According to PBEsol ΔSCF on r²SCAN+rVV10 geometries, a surface Ti atom (bonded to 8 Si, and to C of the adsorbate; level with the adsorbate-free surface's top heavy atom; one of 2 alike) beside intact adsorbed C2H4 on bare C54-phase TiSi2(001) (θ = 0.64 nm⁻²) (remark: its lab check passed, but had no case like this; the thin slab distorts; the surface is metastable, as it has a lower form) has a Ti 2p3/2 core-level shift with respect to the substrate line of 0.36 eV.
At the scalar-relativistic r²SCAN level, a single gas-phase pair of neutral Sr and Xe atoms (lowest electronic state found, classical scattering, repulsive part of the potential, vs. center-of-mass energy) (remark: not checked against measurements) shows a transport cross-section σ_tr at E = 100 eV of 6.21 Å², a transport cross-section σ_tr at E = 300 eV of 3.64 Å², a transport cross-section σ_tr at E = 1000 eV of 1.91 Å² and a transport cross-section σ_tr at E = 3000 eV of 1.01 Å².
At the r²SCAN+rVV10 level, adsorbed OH on fluorinated monoclinic-phase HfO2(001) with a bridging F density of 7.6 nm⁻² (intact molecule, surface coverage 0.95 nm^-2) (remark: not checked against measurements; one of several forms of this termination; the surface is metastable, as it has a lower form) shows an adsorption energy (negative if bound) of -1.39 eV.
At the HSE06-D3(BJ)//r²SCAN+rVV10 level, the reaction Hf(NMe2)4 → Hf(NMe2)3* + NMe2* (dissociative adsorption) on bare bixbyite In2O3(111) (1.78 nm² cell) (remark: not checked against measurements) shows a pre-reaction adsorption energy, negative when bound of -3.38 eV.
According to PBE0-D3(BJ)//ωB97X-D3(BJ), the gas-phase dissociative electron attachment e⁻ + AlMe2Br → AlMe2 + Br⁻ (remark: not checked against measurements) has a 0 K thermochemical limit for the reaction of 1.22 eV.
According to binary-encounter-Bethe (BEB) theory on Hartree-Fock orbitals with an ωB97M-V threshold, gaseous CrO2(OH) (name: hydroxodioxochromium) (remark: not checked against measurements; its ionization threshold is unsure; Hartree-Fock's electronic state may differ from DFT's) has a total electron-impact ionization cross section at the peak of 6.83 Å² and an electron ionization (EI) cross-section peak energy of 108 eV.
According to scalar-relativistic r²SCAN, a single gas-phase pair of neutral V and Tl atoms (lowest-energy state found, ratio of the interatomic potential to the unscreened nuclear repulsion) (remark: not checked against measurements) has a V(r)/[Z₁Z₂e²/(4πε₀r)] at a separation of 0.7 Å of 0.0199, a V(r)/[Z₁Z₂e²/(4πε₀r)] at a separation of 0.8 Å of 0.0135 and a V(r)/[Z₁Z₂e²/(4πε₀r)] at a separation of 0.9 Å of 0.00943.
At the DFT-PBEsol level, layered hexagonal (held flat) Ga0.75Sc0.25N with compensating vacancies on 2.08% of the cation sites and compensating vacancies on 2.08% of the N sites (stress-free, one quasi-random Ga35Sc12N47 cell) (remark: not checked against measurements) shows a ΔE relative to wurtzite of 227.6 meV per formula unit.
At the transition-state theory on optB88-vdW//r²SCAN+rVV10 (no better than guessing on published processes) level, the initial uptake of Mo(CO)6 with no inhibitor on bare Mo(110) versus amorphous Si2N2O with 1.7 NH2, 3.4 OH and 3.4 NH per nm² (precursor at 10 Pa) (remark: r2SCAN+rVV10 missed its lab check on sticking probabilities; first steps on ideal surfaces, not a film's selectivity; one patch of a glass that a learned potential made; the slab has a lower form; this approach missed its lab check on selectivity; uptake on Mo(110) may be too high) shows a log10 of the uptake selectivity for Mo(110) over Si2N2O (ratio of rates) at 150 °C of 9.9, a log10 of the uptake selectivity for Mo(110) over Si2N2O (ratio of rates) at 250 °C of 8.8 and a log10 of the uptake selectivity for Mo(110) over Si2N2O (ratio of rates) at 350 °C of 7.9.
According to ωB97M-V//ωB97X-D3(BJ), gaseous BMe(OH2) (name: aqua(methyl)boron) has a root-mean-square radius of the orbital emptied on vertical ionisation of 1.5 Å.
At the DFT-r2SCAN level, a-SiOₓ with x = 1.5 and one extra Ru atom (defect charge -1, E_F at mid-gap, mean over cells (lowest-energy site in each)) (remark: not checked against measurements; the glass is a bond-switching model) shows an insertion energy relative to bulk Ru of 2.23 eV and a dissolution energy with respect to a free Ru atom of -4.04 eV.
At the r²SCAN on HSE06 geometries level, a Sn-on-Si substitution adjacent to the O self-interstitial in low quartz (silicon(IV) oxide) (charge +1, spin 1/2, about C1 symmetry, nucleus: Si with 4 O at 1.60 to 1.62 Å, 4.33 Å from the atom with the most spin) shows a Voronoi atomic spin population ρ of 0.000 electrons.
According to ωB97M-V/SMD//B3LYP-D4 with 12 explicit outer waters, [Ta(H2NSO3)(OH)4(H2O)] dissolved in water (octahedral, singlet, ligand bound by 1 sulfuryl O; ligand, in any protonation state: sulfamate) has a total IAO charge on the outer water molecules of 0.21 e.
At the DFT-r2SCAN level, Cu solute diffusion along the fcc-Au Σ7 (321)/[-111] symmetric tilt GB (remark: this method missed its lab check; may depend on the cell's width) shows an E_m^[-111] (Cu interstitial/interstitialcy) of 0.82 eV and an E_m^[1-45] (Cu interstitial/interstitialcy) of 0.82 eV.
According to DFT-r2SCAN, the 13 O atoms (those within 4 Å of the defect) at an O vacancy (charge 0; the missing O was bonded to 1 Ga and 3 Zn; nearest metals Zn at 1.5 Å, Zn at 1.6 Å, Zn at 1.6 Å, Ga at 2.7 Å and In at 3.5 Å) in a-InGaZnO (In:Ga:Zn = 1:2:1) (remark: not checked against measurements; a learned potential made the glass) has an average initial-state O 1s BE shift vs. the same atoms in the defect-free cell of 0.02 eV.
At the r²SCAN+rVV10 level, polar orthorhombic (Pca21) HfO2 with Ce on 6.25% of the cation sites (ε_xx = ε_yy = +2% referred to the polar phase's (111) plane, this phase's own lowest-energy orientation, one SQS realization, Hf30Ce2O64) shows an effective coordination number of Ce of 6.6, a mean bond length of cerium atoms of 2.271 Å, an effective coordination number of Hf of 6.7, a mean bond length of hafnium atoms of 2.144 Å, an effective coordination number of O of 3.4 and a mean bond length of oxygen atoms of 2.149 Å.
According to PBEsol ΔSCF on r²SCAN+rVV10 geometries, a Cl atom (in CH3AlCl; bonded to Al) of reacted AlMe2Cl (split into CH3AlCl (on Ge) and CH3 (on Ge)) on bare Ge(100), with buckled dimers (p(2×2)) (coverage 0.78 per nm²) (remark: its lab check passed, but had no case like this; other products may be lower) has a BE(Cl 2p3/2) relative to E_vac of the surface prior to adsorption (single-line experimental calibration) of 203.25 eV.
At the HISS level, a Si dangling bond (backed by three O) with added F near the interface of nitrided SiO2 on Si(001) (5.9 Å into the amorphous SiO2 from interface 1) (remark: one site in one model; shallow levels aren't counted; a lower structure may be missing) shows a stable defect charge state q from VBM to CBM of Si of 0.00 e.
According to HSE06 on r²SCAN+rVV10 geometries, N in place of O at the 180° domain wall on (010) in polar orthorhombic (Pca21) HfO2 (with the tetragonal pattern kept and the polar layers in register, charge -1, defect at (0.25, 0.75, 0.25) of the non-polar parent's cell, 3-fold O site, one defect per 53 Å² of wall, wall moving with oxygen staying in its cation tetrahedron) (remark: not checked against measurements) has a total barrier to moving the same area of domain wall with no defect present of 0.254 eV.
At the rev-vdW-DF2 level, the reaction Ru(acac)3(g) + 3 HCHO(g) → Ru(s) + 27/4 C2H4(g) + 9/2 CO2(g) (acac: acetylacetonate) (remark: this method missed its lab check, putting depositions too far uphill) shows a reaction energy from total electronic energies of 0.74 eV, a reaction free energy at 200 °C with each gas at 1 bar of -4.83 eV, a reaction free energy at 300 °C with each gas at 1 bar of -5.91 eV and a reaction free energy at 400 °C with each gas at 1 bar of -6.97 eV.
According to DFT-r2SCAN, vacancy-assisted diffusion of substitutional Pt on Co sites in CaF2-type cobalt disilicide (path: the lowest for long-range travel) (remark: a rival form or path lies close; not checked against measurements) has a minimum eigenvalue of ΔP_ij = P_ij(saddle) − ⟨P_ij(ground state)⟩, averaged over orientations, P being the elastic dipole tensor (positive for expansion) of 6.0 eV, an intermediate principal component of the activation elastic dipole, saddle point minus orientation-averaged ground state (positive if it expands the crystal) of 7.0 eV and a ΔP_max, largest principal elastic dipole of the transition state after subtracting the orientation-averaged ground-state dipole (positive for dilatation of the crystal) of 11.5 eV.
At the HSE06 on r²SCAN geometries level, an O atom (bonded to 2 In and 2 Ga; 3.31 Å from the defect) at an O vacancy holding two H (charge 0; as two H on metals; the missing O was bonded to 1 In and 2 Ga; nearest metals Ga at 1.9 Å, Ga at 2.0 Å, In at 2.2 Å, In at 3.2 Å and Ga at 3.2 Å) in amorphous oxide of In and Ga in the atomic ratio 1:1 (remark: such values missed their lab check; a learned potential made the glass) shows an electric quadrupole coupling constant C_Q of the O-17 nucleus of -3.38 MHz.
According to RPBE//rev-vdW-DF2, cyclo[CH(SiI)CHCHCHCH]* → cyclo[CH(Si)CHCHCHCH]* + I* on Si-terminated PtSi(011) (b < a < c) (remark: the saddle has no imaginary mode on a rigid slab) has an activation energy from the adsorbed reactant of 0.46 eV.
At the r²SCAN with HSE06 band edges level, a Ga-on-Si substitution in beta-trisilicon tetranitride (optimal growth conditions for doping, Ga at -0.27 eV and Si at -1.6 eV on a chemical-potential scale where the pure elements are 0) (remark: not checked against measurements) shows a defect formation energy ΔH_D,q (q = 0, E_F = E_V) of 2.31 eV, a defect formation energy ΔH_D,q (q = -1, E_F = E_V) of 3.22 eV and a formation energy with the Fermi level at midgap of 0.33 eV.